Ga4IrRbGe2 in P4/mmm / r2SCAN meta-GGA / mass density: 7.30 g/cm^3 / energy relative to competing phases: 75 meV per atom / cohesive energy (E_coh): 3.60 eV atom⁻¹ / Fermi-level density of states: 0.36 per eV per atom
Na2Ba4C12H7 in P-3m1 / r2SCAN meta-GGA / mass density: 3.46 g/cm^3 / energy relative to competing phases: 7 meV per atom / cohesive energy (E_coh): 5.01 eV atom⁻¹ / Fermi-level density of states: 0.13 per eV per atom
URh6Sn in P4/mmm / r2SCAN meta-GGA / mass density: 13.04 g/cm^3 / energy relative to competing phases: -12 meV per atom / cohesive energy (E_coh): 5.68 eV atom⁻¹ / Fermi-level density of states: 0.76 per eV per atom
ordered Cd0.25Zn0.75Te in I-42m / r²SCAN+rVV10 / mass density: 5.74 g/cm^3 / energy relative to competing phases: 6 meV per atom / cohesive energy (E_coh): 2.57 eV atom⁻¹
Ga3Mg in I-42d / r²SCAN+rVV10 / mass density: 5.07 g/cm^3 / energy relative to competing phases: 181 meV per atom / cohesive energy (E_coh): 2.67 eV atom⁻¹ / Fermi-level density of states: 0.41 per eV per atom
MoTaS4 in Pmma / r2SCAN meta-GGA / mass density: 5.71 g/cm^3 / energy relative to competing phases: 11 meV per atom / cohesive energy (E_coh): 5.31 eV atom⁻¹
RhCoGe2 in Pmn21 / r2SCAN meta-GGA / mass density: 9.00 g/cm^3 / energy relative to competing phases: 38 meV per atom / cohesive energy (E_coh): 4.78 eV atom⁻¹ / Fermi-level density of states: 0.29 per eV per atom
SnHf10O21 in P-1 / DFT (PBEsol) / mass density: 9.81 g/cm^3 / energy relative to competing phases: 28 meV per atom
GaIr4Ta3 in C2/m / r2SCAN meta-GGA / mass density: 18.53 g/cm^3 / cohesive energy (E_coh): 7.49 eV atom⁻¹ / Fermi-level density of states: 0.525 per eV per atom
GaSbO4 in I41md / r2SCAN meta-GGA / mass density: 6.58 g/cm^3 / energy relative to competing phases: -102 meV per atom / cohesive energy (E_coh): 4.59 eV atom⁻¹; vs lab value: GaSbO4 (tetragonal, P42/mnm): density = 6.57 g/cm³
low-BaSi2O5 / r²SCAN+rVV10 / mass density: 3.82 g/cm^3 / energy relative to competing phases: -5 meV per atom / cohesive energy (E_coh): 6.45 eV atom⁻¹; vs lab value: density = 3.7 g/cm³ (orthorhombic, 298 K)
Lu2Si2O7 in Fd-3m / r2SCAN meta-GGA / mass density: 7.96 g/cm^3 / energy relative to competing phases: 127 meV per atom / cohesive energy (E_coh): 6.76 eV atom⁻¹; vs lab value: Lu2Si2O7 (type C (monoclinic), C2/m): density = 6.02 g/cm³ (powder, 293 K, pycnometer)
V8GeSi9As6 in P4mm / r2SCAN meta-GGA / mass density: 5.78 g/cm^3 / energy relative to competing phases: 48 meV per atom / cohesive energy (E_coh): 4.60 eV atom⁻¹ / Fermi-level density of states: 0.35 per eV per atom
NiZr3N in Cmcm / r2SCAN meta-GGA / mass density: 7.12 g/cm^3 / energy relative to competing phases: -39 meV per atom / cohesive energy (E_coh): 6.35 eV atom⁻¹ / Fermi-level density of states: 0.47 per eV per atom
ZnNi2Li3As3 in Amm2 / r²SCAN+rVV10 / mass density: 5.53 g/cm^3 / cohesive energy (E_coh): 3.33 eV atom⁻¹ / Fermi-level density of states: 0.445 per eV per atom
Nb8Rb3O12 in I4/mmm / r2SCAN meta-GGA / mass density: 5.79 g/cm^3 / energy relative to competing phases: 52 meV per atom / cohesive energy (E_coh): 6.14 eV atom⁻¹ / Fermi-level density of states: 0.24 per eV per atom
Hf4SiC2 in Cmcm / r2SCAN meta-GGA / mass density: 11.79 g/cm^3 / energy relative to competing phases: 67 meV per atom / cohesive energy (E_coh): 7.42 eV atom⁻¹ / Fermi-level density of states: 0.33 per eV per atom
W7Se22 in P1 / r²SCAN+rVV10 / mass density: 6.96 g/cm^3 / energy relative to competing phases: 33 meV per atom / cohesive energy (E_coh): 4.49 eV atom⁻¹
Zr5HfZn3N9 in Cm / r2SCAN meta-GGA / mass density: 7.23 g/cm^3 / energy relative to competing phases: 87 meV per atom / cohesive energy (E_coh): 5.92 eV atom⁻¹ / Fermi-level density of states: 0.22 per eV per atom
Hf2ZnCaO6 in R-3 / r2SCAN meta-GGA / mass density: 7.42 g/cm^3 / energy relative to competing phases: 80 meV per atom / cohesive energy (E_coh): 6.55 eV atom⁻¹
Tl2VO8As in I-4 / r²SCAN+rVV10 / mass density: 7.93 g/cm^3 / energy relative to competing phases: -12 meV per atom / cohesive energy (E_coh): 4.49 eV atom⁻¹
MoSi in P4/nmm / r2SCAN meta-GGA / mass density: 7.40 g/cm^3 / energy relative to competing phases: 57 meV per atom / cohesive energy (E_coh): 5.51 eV atom⁻¹ / Fermi-level density of states: 0.30 per eV per atom
Ru15Ti9Ge8 in P42/nnm / r2SCAN meta-GGA / mass density: 9.45 g/cm^3 / cohesive energy (E_coh): 5.96 eV atom⁻¹ / Fermi-level density of states: 0.138 per eV per atom
Nb9Rb4O16 in Fmm2 / r2SCAN meta-GGA / mass density: 5.77 g/cm^3 / cohesive energy (E_coh): 6.13 eV atom⁻¹ / Fermi-level density of states: 0.141 per eV per atom
TaNaN2 in R3 / r2SCAN meta-GGA / mass density: 5.14 g/cm^3 / energy relative to competing phases: 69 meV per atom / cohesive energy (E_coh): 5.70 eV atom⁻¹
Ca3Ag8PdV16O48 in P4 / r²SCANh / mass density: 4.14 g/cm^3 / energy relative to competing phases: 12 meV per atom
KCu4As2 in R-3m / r2SCAN meta-GGA / mass density: 5.90 g/cm^3 / energy relative to competing phases: -15 meV per atom / cohesive energy (E_coh): 3.39 eV atom⁻¹ / Fermi-level density of states: 0.28 per eV per atom
AgMo4B4Sb in I-42m / r2SCAN meta-GGA / mass density: 8.45 g/cm^3 / energy relative to competing phases: 78 meV per atom
In2CuPt2Zr3Sb in Cm / r2SCAN meta-GGA / mass density: 9.41 g/cm^3 / energy relative to competing phases: 11 meV per atom / cohesive energy (E_coh): 5.25 eV atom⁻¹
Ca5Ge3H in I4/mcm / r2SCAN meta-GGA / mass density: 3.24 g/cm^3 / energy relative to competing phases: -9 meV per atom / cohesive energy (E_coh): 3.45 eV atom⁻¹ / Fermi-level density of states: 0.45 per eV per atom
SiO2 in P-1 / r²SCAN+rVV10 / mass density: 1.98 g/cm^3 / energy relative to competing phases: 45 meV per atom / cohesive energy (E_coh): 6.51 eV atom⁻¹; vs lab value: SiO2 (hexagonal): density = 2650 kg/m³ (298 K); SiO2 (α-tridymite): cohesive energy = 6.3675 eV per atom (0 K)
NiBa2Ge2 in Pbcm / r2SCAN meta-GGA / mass density: 5.33 g/cm^3 / energy relative to competing phases: 64 meV per atom / cohesive energy (E_coh): 3.85 eV atom⁻¹ / Fermi-level density of states: 0.34 per eV per atom